Computed values

formula	symmetry	experiment	functional	result
Zn7Se2Te5	R3m	-	PET-MAD-S 1.6 (machine-learned potential)	elastic constant C44 22.55 GPa; Poisson's ratio (Hill average) 0.284; longitudinal speed of sound in a polycrystal 3.880 km/s; transverse speed of sound in a polycrystal 2.130 km/s; elastic Debye temperature 236.1 K
LaYNi4In2	P-6m2	-	PET-OMat-S (machine-learned potential)	elastic constant C44 34.77 GPa; Poisson's ratio (Hill average) 0.318; longitudinal speed of sound in a polycrystal 4.079 km/s; transverse speed of sound in a polycrystal 2.108 km/s; elastic Debye temperature 264.2 K
Y3In	P4/mmm	-	PET-OMat-S (machine-learned potential)	elastic constant C44 40.17 GPa; Poisson's ratio (Hill average) 0.289; longitudinal speed of sound in a polycrystal 3.698 km/s; transverse speed of sound in a polycrystal 2.015 km/s; elastic Debye temperature 215.3 K
BaScF₅	No. 123	-	PET-MAD-S 1.6 (machine-learned potential)	elastic constant C44 26.98 GPa; Poisson's ratio (Hill average) 0.303; longitudinal speed of sound in a polycrystal 5.705 km/s; transverse speed of sound in a polycrystal 3.031 km/s; elastic Debye temperature 430.1 K
LiCo₂Ge	No. 225	-	LDA	elastic constant C44 139.7 GPa; Poisson's ratio (Hill average) 0.256; longitudinal speed of sound in a polycrystal 6.521 km/s; transverse speed of sound in a polycrystal 3.737 km/s; elastic Debye temperature 570.7 K
SrScSn	No. 129	-	PET-OMAD-S (machine-learned potential)	elastic constant C44 20.68 GPa; Poisson's ratio (Hill average) 0.271; longitudinal speed of sound in a polycrystal 3.891 km/s; transverse speed of sound in a polycrystal 2.182 km/s; elastic Debye temperature 232.7 K
SrAl₂C₂	No. 164	-	PET-OMAD-S (machine-learned potential)	elastic constant C44 96.90 GPa; Poisson's ratio (Hill average) 0.172; longitudinal speed of sound in a polycrystal 7.845 km/s; transverse speed of sound in a polycrystal 4.938 km/s; elastic Debye temperature 672.3 K
LaTeO	No. 139	-	PET-OMAD-S+D3(BJ) (machine-learned potential)	elastic constant C44 17.59 GPa; Poisson's ratio (Hill average) 0.280
Sr₃Cr₂O₆	No. 139	-	rigid-ion Morse (force field)	elastic constant C44 41.98 GPa; Poisson's ratio (Hill average) 0.323; longitudinal speed of sound in a polycrystal 5.847 km/s; transverse speed of sound in a polycrystal 2.990 km/s; elastic Debye temperature 412.4 K
SrLaPt₂P₂	No. 164	-	PET-OMAD-S (machine-learned potential)	elastic constant C44 39.27 GPa; Poisson's ratio (Hill average) 0.326; longitudinal speed of sound in a polycrystal 4.069 km/s; transverse speed of sound in a polycrystal 2.068 km/s; elastic Debye temperature 249.8 K
wurtzite AlAs	P63mc	AlAs (F-43m): longitudinal speed of sound = 5.7 km/s (approximate, derived from GaAs/AlAs superlattice line frequencies with elastic model, along growth axis, Raman folded acoustic phonons); AlAs (cubic, F-43m): Debye temperature = 417 K (300 K); AlAs (zincblende, F-43m): Poisson's ratio = 0.3	PET-OMAD-S (machine-learned potential)	elastic constant C44 29.52 GPa; highest zone-centre vibration of the computed cell 355.1 cm⁻¹; Poisson's ratio (Hill average) 0.285; longitudinal speed of sound in a polycrystal 5.636 km/s; transverse speed of sound in a polycrystal 3.091 km/s; elastic Debye temperature 361.3 K
CuAl₃As₂S₂	No. 115	-	MACE-MPA-0 (machine-learned potential)	elastic constant C44 43.54 GPa; Poisson's ratio (Hill average) 0.322; longitudinal speed of sound in a polycrystal 5.781 km/s; transverse speed of sound in a polycrystal 2.965 km/s; elastic Debye temperature 357.8 K